Calculated properties

## K₄Cu₃MgF₁₂ (space group Cmmm, No. 65)
r2SCAN+U results
Mg quadrupolar coupling magnitude: 3.71 MHz
Mg NQR frequency ν_NQR (highest line): 1.05 MHz

## Sc₂HfNi₄Ge₂Si₂ (space group Immm, No. 71)
r2SCAN meta-GGA results
Hf quadrupolar coupling magnitude: 237 MHz
Hf NQR frequency ν_NQR (highest line): 49.6 MHz
EFG tensor eigenvalue Vzz for Ni: -2.55 ×10²¹ V/m²
quadrupole asymmetry parameter for nickel: 0.49
Ni quadrupolar coupling magnitude: 10.0 MHz
Ni NQR frequency ν_NQR (highest line): 5.20 MHz

## BaSrReN3 (space group P63/mmc)
r2SCAN meta-GGA results
Sr quadrupolar coupling magnitude: 72.8 MHz
Sr NQR frequency ν_NQR (highest line): 12.1 MHz
EFG tensor eigenvalue Vzz for Re: 77.6 ×10²¹ V/m²
quadrupole asymmetry parameter for rhenium: 0.00
Re quadrupolar coupling magnitude: 3638 MHz
Re NQR frequency ν_NQR (highest line): 1092 MHz

## SrHCl (space group P4/nmm, No. 129)
r2SCAN meta-GGA results
H quadrupolar coupling magnitude: 0.0005 MHz
H NQR frequency ν_NQR (highest line): 0.0004 MHz
EFG tensor eigenvalue Vzz for Cl: -1.22 ×10²¹ V/m²
quadrupole asymmetry parameter for chlorine: 0.00
Cl quadrupolar coupling magnitude: 2.41 MHz
Cl NQR frequency ν_NQR (highest line): 1.20 MHz

## RbPbLaBr₆ (space group P-31c, No. 163)
r2SCAN+rVV10 results
Br quadrupolar coupling magnitude: 65.2 MHz
Br NQR frequency ν_NQR (highest line): 36.6 MHz

## Pr₂Pd₂In (space group P4/mbm, No. 127)
r2SCAN meta-GGA results
In quadrupolar coupling magnitude: 125 MHz
In NQR frequency ν_NQR (highest line): 20.8 MHz

## Ba₂InSbAs (space group P2₁/m, No. 11)
r2SCAN+rVV10 results
Sb quadrupolar coupling magnitude: 227 MHz
Sb NQR frequency ν_NQR (highest line): 63.5 MHz
EFG tensor eigenvalue Vzz for As: 16.5 ×10²¹ V/m²
quadrupole asymmetry parameter for arsenic: 0.39
As quadrupolar coupling magnitude: 124 MHz
As NQR frequency ν_NQR (highest line): 63.5 MHz

## Sr₂Au₄Zn₃Ga (space group P-4m2, No. 115)
r2SCAN meta-GGA results
Ga quadrupolar coupling magnitude: 1.73 MHz
Ga NQR frequency ν_NQR (highest line): 0.863 MHz

## BaGeV2O8 (space group C2/m)
r2SCAN meta-GGA results
Ge quadrupolar coupling magnitude: 2.79 MHz
Ge NQR frequency ν_NQR (highest line): 0.464 MHz
EFG tensor eigenvalue Vzz for V: 0.96 ×10²¹ V/m²
quadrupole asymmetry parameter for vanadium: 0.40
V quadrupolar coupling magnitude: 1.21 MHz
V NQR frequency ν_NQR (highest line): 0.256 MHz

## HfNbFe₂ (space group P4/mmm, No. 123)
r2SCAN meta-GGA results
Nb quadrupolar coupling magnitude: 15.5 MHz
Nb NQR frequency ν_NQR (highest line): 2.51 MHz
EFG tensor eigenvalue Vzz for Fe: -0.58 ×10²¹ V/m²
quadrupole asymmetry parameter for iron: 0.89

## La₂Mg₄RuPd (space group Amm2, No. 38)
r2SCAN meta-GGA results
Pd quadrupolar coupling magnitude: 193 MHz
Pd NQR frequency ν_NQR (highest line): 57.1 MHz

## KTi2Cl7 (space group P21/m)
r2SCAN+U+rVV10 results
Ti quadrupolar coupling magnitude: 35.4 MHz
Ti NQR frequency ν_NQR (highest line): 7.59 MHz

## Sr2CaAgN (space group P4/mmm)
r2SCAN+rVV10 results
Ca quadrupolar coupling magnitude: 11.6 MHz
Ca NQR frequency ν_NQR (highest line): 2.50 MHz
EFG tensor eigenvalue Vzz for Ag: 2.52 ×10²¹ V/m²
quadrupole asymmetry parameter for silver: 0.00
EFG tensor eigenvalue Vzz for N: -0.20 ×10²¹ V/m²
quadrupole asymmetry parameter for nitrogen: 0.00

## MnCo2Zn (space group Imm2)
r2SCAN meta-GGA results
Zn quadrupolar coupling magnitude: 8.69 MHz
Zn NQR frequency ν_NQR (highest line): 2.58 MHz

## CaMnOSe (space group Cmc2₁, No. 36)
r2SCAN meta-GGA results
Mn quadrupolar coupling magnitude: 71.9 MHz
Mn NQR frequency ν_NQR (highest line): 20.9 MHz
EFG tensor eigenvalue Vzz for O: 2.34 ×10²¹ V/m²
quadrupole asymmetry parameter for oxygen: 0.54
O quadrupolar coupling magnitude: 1.45 MHz
O NQR frequency ν_NQR (highest line): 0.413 MHz

## CsUI₆ (space group R-3, No. 148)
r2SCAN+U results
I quadrupolar coupling magnitude: 327 MHz
I NQR frequency ν_NQR (highest line): 97.1 MHz